First-principles data

compound & symmetry & system & functional & remark & defect formation enthalpy ΔHf [eV] \\
\hline
CaAuAs & No. 157 & neutral vacant Au site (VAu), 27-atom supercell, referenced to the pure elements & optPBE-vdW & doubtful: it includes the strain energy of another functional's geometry & 0.35 \\